Simulation summary

HSE06 + SOC predicts that n-type carriers in trigonal thallium tungstate (P-3m1) has a highest power factor normalised by the relaxation time at room temperature of 19 ×10¹⁰ W/(m K² s), a highest power factor normalised by the relaxation time at 600 K of 27 ×10¹⁰ W/(m K² s) and a highest power factor normalised by the relaxation time at 900 K of 31 ×10¹⁰ W/(m K² s).
r2SCAN + SOC gives n-type carriers in orthorhombic Ca5As4 (Cmce) (remark: The undoped crystal's own electrons and holes change the coefficient by 10 μV/K or more up to 10¹⁹ per cm³ at 600 K and up to 10²⁰ at 900 K, and the second set's often at heavier doping and lower temperature too. Those values hang on the gap, and on giving electrons and holes the same relaxation time. r2SCAN usually makes a gap too narrow. HSE06 gives these bands a gap of 0.80 eV) an absolute Seebeck coefficient S(T = 600 K) at doping level N = 1e+18 cm⁻³ of -162 μV K⁻¹, an absolute Seebeck coefficient S(T = 600 K) at doping level N = 1e+19 cm⁻³ of -496 μV K⁻¹, an absolute Seebeck coefficient S(T = 600 K) at doping level N = 1e+20 cm⁻³ of -359 μV K⁻¹ and an absolute Seebeck coefficient S(T = 600 K) at doping level N = 1e+21 cm⁻³ of -157 μV K⁻¹.
HSE06 + SOC gives n-type carriers in trigonal SrNiTeO6 (P312) an absolute Seebeck coefficient S(T = 900 K) at doping level N = 1e+18 cm⁻³ of -808 μV K⁻¹, an absolute Seebeck coefficient S(T = 900 K) at doping level N = 1e+19 cm⁻³ of -609 μV K⁻¹, an absolute Seebeck coefficient S(T = 900 K) at doping level N = 1e+20 cm⁻³ of -411 μV K⁻¹ and an absolute Seebeck coefficient S(T = 900 K) at doping level N = 1e+21 cm⁻³ of -214 μV K⁻¹.
DFT (r2SCAN) predicts that triclinic SrCuCr2O8 (P-1) (temp. 300 K) has an a-axis lattice thermal conductivity of 1.2 W/m·K, a b-axis lattice thermal conductivity of 1.8 W/m·K and a lattice thermal conductivity along [001] of 1.1 W/m·K.
r2SCAN+rVV10 and r2SCAN gives TlBr2 (Pnna) a frequency of the strongest IR mode of 182 cm^-1, an intensity of the strongest IR band of 47.8 km/mol, a sum of infrared (IR) band intensities of 230 km/mol and a highest polar LO phonon frequency of 207 cm^-1.
r2SCAN+U predicts that orthorhombic Ba4FeTi2O10 (Cmce) (temp. 300 K) has a κL of 1.9 W/m·K, a lattice thermal conductivity κ_pure of isotopically pure material of 1.9 W/m·K, a κL at 100 nm grain size of 1.6 W/m·K, a lattice thermal diffusivity αL of 0.83 mm²/s, a constant-volume heat capacity of 2.29 MJ/(m³ K) and a heat-capacity-weighted mean anharmonic linewidth relative to frequency (%) of 2.9.
DFT (r2SCAN) predicts that monoclinic Ca2Sn3O8 (C2/m) (temp. 300 K) has a force from third-order IFCs as % of that from second-order IFCs at classical thermal displacements of 15, a Γ_4ph as a percentage of Γ_total for heat-carrying phonons of 3 and a Wigner coherence term as a percentage of total κL of 3.
r2SCAN+rVV10 and r2SCAN predicts that monoclinic KLaSiSe4 (P2_1) has a peak center of the strongest Raman line of 231 cm^-1, an area % of the strongest Raman peak of 36, a scattering efficiency of the strongest Raman-active phonon of 790 ×10⁻⁹ per cm per sr, a spectrally integrated Raman efficiency (all bands) of 2200 ×10⁻⁹ per cm per sr and a mean optical dielectric constant of 5.05.
r2SCAN+U predicts that melilite-type Sr2MnGe2O7 has an αa (300 K) of 10.4 ×10⁻⁶ K⁻¹, a thermal expansion coefficient along the b axis at room temperature of 10.4 ×10⁻⁶ K⁻¹ and a lattice thermal expansion coefficient (1/c)(dc/dT) at room temperature of 16.9 ×10⁻⁶ K⁻¹.
r2SCAN + SOC gives n-type carriers in orthorhombic K2CuAs (Cmcm) a maximum power factor divided by relaxation time at room temperature with a Seebeck coefficient magnitude of at least 100 μV/K of 3.6 ×10¹⁰ W/(m K² s), a maximum power factor divided by relaxation time at 600 K with a Seebeck coefficient magnitude of at least 100 μV/K of 12 ×10¹⁰ W/(m K² s) and a maximum power factor divided by relaxation time at 900 K with a Seebeck coefficient magnitude of at least 100 μV/K of 32 ×10¹⁰ W/(m K² s).
DFT (r2SCAN) predicts that beta-yttrium disilicate has a slope of the VB edge energy vs. temperature at room temperature in a fixed cell of 0.66 meV/K, a zero-point renormalization of the valence band maximum at fixed lattice parameters of 425 meV and a fixed-lattice ΔE_VBM(300 K) of 530 meV.
r2SCAN + SOC predicts that p-type conduction in tetragonal Al2CTe (I-42d) (remark: The undoped crystal's own electrons and holes change the coefficient by 10 μV/K or more up to 10¹⁸ per cm³ at 900 K, and the second set's often at heavier doping and lower temperature too. Those values hang on the gap, and on giving electrons and holes the same relaxation time. r2SCAN usually makes a gap too narrow. HSE06 gives these bands a gap of 1.26 eV) has a highest power factor normalised by the relaxation time at room temperature of 20 ×10¹⁰ W/(m K² s), a highest power factor normalised by the relaxation time at 600 K of 51 ×10¹⁰ W/(m K² s) and a highest power factor normalised by the relaxation time at 900 K of 77 ×10¹⁰ W/(m K² s).
r2SCAN+U predicts that rhombohedral BaMn(SeO4)2 (R-3) has a vibrational free energy at 50 K of 68 meV per atom, a vibrational free energy at 100 K of 66 meV per atom, a vibrational free energy at 200 K of 53 meV per atom, a vibrational free energy at 298 K of 33 meV per atom, a vibrational free energy at 600 K of -64 meV per atom and a vibrational free energy at 1000 K of -247 meV per atom.
DFT (r2SCAN) predicts that monoclinic LiBa2ReN4 (P2_1/m) has a vibrational free energy at 50 K of 63 meV per atom, a vibrational free energy at 100 K of 60 meV per atom, a vibrational free energy at 200 K of 47 meV per atom, a vibrational free energy at 298 K of 25 meV per atom, a vibrational free energy at 600 K of -77 meV per atom and a vibrational free energy at 1000 K of -268 meV per atom.
DFT (r2SCAN) gives Ca3GaAs3 (Pnma) an effective longitudinal optical phonon frequency of 27 meV.
DFT (r2SCAN) gives hexagonal monosodium phosphoramidate (P6_3) a powder d_eff of 0.56 pm/V, a d_max for E(2ω) ∥ E(ω) of 0.70 pm/V and a Miller δ of 0.198 pm/V.